Q: What does r²SCAN give for hexagonal Sc<sub>2</sub>InP<sub>3</sub> in No. 187?
A: The density of states within about 0.2 eV of the Fermi level is 0.172 states/eV per atom.